DFT results

Task: estimate the harmonic transition-state theory on r2SCAN+rVV10//rev-vdW-DF2 result for SiCl2 transfer from adsorbed cyclo[CH(SiCl2)CHCHCHCH] to the Si-terminated IrSi(011) surface (indexed with b < a < c) to leave adsorbed Cp (remark: the same calculation in rev-vdW-DF2 missed its lab check on barriers).
Answer: lg(k_fwd/s⁻¹) at 200 °C 0.7, lg(k_fwd/s⁻¹) at 300 °C 3.0, lg(k_fwd/s⁻¹) at 400 °C 4.7 and log10 of the reverse rate coefficient in s⁻¹ per surface site at 300 °C, for unit coverages of the reacting species 5.3

Task: estimate the PBE0-D3(BJ)/SMD//B3LYP-D4 result for cleavage of the Si–O bond in Si(CH3)2(OH)-OSi(OH)3, a molecular model of low-k organosilicate glass, by aqueous H3PO4 (3 more waters included explicitly, 1 mol dm⁻³ etchant, proceeds directly with no adduct) (remark: this method missed its lab check).
Answer: free-energy barrier from the separated reactants for forming one Si–O bond and cleaving another Si–O bond with 2 hydrogen transfers at 25 °C 93.4 kJ/mol and G_rel of the product complex (25 °C, reference: infinitely separated reactants) 10.2 kJ/mol

Task: estimate the r2SCAN result for a Ga atom (bonded to 4 O; 2.60 Å from the defect) at interstitial H (charge -1; as a hydroxyl; nearest metals Zn at 2.2 Å, Ga at 2.4 Å, Ga at 2.6 Å, In at 2.7 Å and Ga at 3.1 Å) in non-crystalline InGaZnO4 (remark: not checked against measurements; a learned potential made the glass; the structure isn't a minimum in HSE06; metals trap two of the electrons, and in HSE06 such forms are almost never as stable as charge +1; includes a lasting rearrangement of the glass; without the cell's charged background, about 0.2 eV higher per unit of positive charge; with the core hole its sign may differ).
Answer: Ga 1s XPS binding energy shift (initial-state approximation) referenced to the mean of all Ga sites in the defect-free film -0.09 eV and initial-state gallium 1s core-electron binding energy minus that of the same atom without the defect -0.11 eV

Q: What does HSE06 give for an Ir interstitial (Ir_i) in beta-trisilicon tetranitride (total spin moment of 0 μB in the +3 charge state and 1 μB in the +2 charge state)?
A: The E(2+/3+) - E_VBM is 0.56 eV and the E_CBM - E(2+/3+) is 5.20 eV.

Task: estimate the r2SCAN+rVV10 result for a free-standing (100) film of 6 cation layers cut from polar orthorhombic (Pca21) ZrO2 (polar axis c, at -1.5% biaxial strain, bare) (remark: not checked against measurements; the k-mesh can miss a band edge).
Answer: average bulk-based EA of the two surfaces 3.50 eV

Task: estimate the HSE06-D3(BJ)//r2SCAN+rVV10 result for the reaction [C2H3O2]* + MoOCl4 → Cl* + [C2H3O2]MoOCl3 at a full inhibitor layer of acetic acid (bound by AcOH + OH* → C2H3O2* + H2O; 3.4 per nm²) on a-SiO2 (4.1 OH/nm²) (surface cell area 1.45 nm²) (remark: not checked against measurements; an unconfirmed saddle; one patch of a glass that a learned potential made; the slab has a lower form).
Answer: ΔE_TS (vs. separated reactants) 0.88 eV and energy barrier with respect to the adsorbed state 1.92 eV

Task: estimate the PBEsol result for a Ru adatom on a pseudomorphic monolayer of Ni on Ru(0001) (remark: the adatom is metastable, as it's lower once it enters or rearranges the surface; it's partly embedded in the top layer; the added element's arrangement is assumed).
Answer: energy change upon incorporation by exchange with a surface atom -0.518 eV

Task: estimate the HSE06 result for F substituting for O (F_O) in hafnium(IV) oxide (HfO2) (space group Pca2_1) (Wyckoff 4a site, coordinated by 3 Hf and 1 O, mean neighbour distance 2.21 Å) (remark: a further charge may be stable; this method missed its lab check).
Answer: highest stable charge state 1 e and lowest charge state that is stable -1 e

Task: estimate the HSE06-D3(BJ)//r2SCAN+rVV10 result for the reaction Sb2(g) → Sb2* (adsorption of a growth species) on 2×1 reconstruction of the clean Si(001) surface (2.36 nm² supercell) (remark: not checked against measurements).
Answer: adsorption energy (negative values indicate binding) -4.88 eV

Q: What does rev-vdW-DF2 give for SiH2N(CH3)2 adsorption on Si-terminated MnP-type RhSi(011), axes ordered b < a < c?
A: The nearest surface Si distance from adsorbate N is 1.96 Å, the nearest surface Rh distance from adsorbate Si is 2.32 Å, the shortest bond from adsorbate Si to surface Si is 2.82 Å, the nearest surface Rh distance from adsorbate H is 1.93 Å, the intra-adsorbate C–N bond length is 1.49 Å and the intra-adsorbate N–Si bond length is 1.91 Å.

Q: What does RPBE//r2SCAN+rVV10 give for the etch step (*GeH)(*Si)2SiH + H2O(g) → (*Si)2SiH(OH) + *GeH2 (H2O breaking the Si-Ge dimer bond) on H-terminated Si0.5Ge0.5(100)-(2×1) with one H per dimer atom (Si site with initial bond lengths Si–H 1.49 Å, Si–Si 2.35 and 2.36 Å, Si–Ge 2.46 Å, cleavage of the 2.46 Å bond, 1.22 nm² surface cell) (remark: r2SCAN+rVV10 missed its lab check on barriers; one random arrangement of the alloy)?
A: The reaction barrier measured from the adsorbed initial state is 1.20 eV, the transition state energy E_TS referenced to the free reactants is 1.28 eV, the activation energy of the reverse reaction is 1.49 eV and the overall activation barrier ΔE‡ (largest uphill difference between any state and a subsequent one) is 1.28 eV.

Q: What does RPBE//rev-vdW-DF2 give for the reaction Ni(Me-amd)2(g) + 2/3 Si3H8(g) → NiSi2(s) + 2 CH3NC(CH3)NCH2(g) + 11/3 H2(g) (Me-amd: N,N'-dimethylacetamidinate) (remark: this method missed its lab check, putting depositions too far uphill)?
A: The electronic contribution to the reaction energy is 0.38 eV, the reaction free energy ΔG(T = 200 °C, p_i = 1 bar for each gas) is -2.30 eV, the reaction free energy ΔG(T = 300 °C, p_i = 1 bar for each gas) is -2.77 eV and the reaction free energy ΔG(T = 400 °C, p_i = 1 bar for each gas) is -3.25 eV.

Task: estimate the r2SCAN+rVV10 result for the reaction Ga(CH3)3(g) → Ga(CH3)2* + CH3* (dissociative adsorption; Ga(CH3)2 goes to the N atom and CH3 to the In atom) at two bonded surface atoms (bare In and bare N) on clean InN(10-10) surface (1.61 nm² supercell) (remark: this method missed its lab check on barriers).
Answer: activation energy with respect to the adsorbed reactant 0.07 eV, relative energy of the transition state (zero = separated reactants) -1.86 eV and reverse reaction barrier 0.72 eV

Q: What does optB88-vdW//rev-vdW-DF2 give for the reaction Mo(C6H6)(CO)3* + O* → Mo(CO)3* + cyclo[CH(O)CHCHCHCHCH]* on Mo(110) (remark: the same calculation in rev-vdW-DF2 missed its lab check; only an estimate, as no saddle converged)?
A: The E_a relative to separately adsorbed reactants is 3.36 eV.

Q: What does LDA give for a 3-layer stack of WSe2 in AbA BcB CbC stacking (sites lettered from the bottom, anions in capitals) (remark: not checked against measurements)?
A: The calculated band gap is 1.1 eV.

Task: estimate the PBE0-D3(BJ) result for gaseous W(NtBu)2(NMe2)2.
Answer: closest W-N separation between the central atom and its ligands 1.756 Å, longest center-to-ligand W-N distance 1.961 Å, IAO atomic charge at the W center 1.49 e and net Bader charge on the W center 2.55 e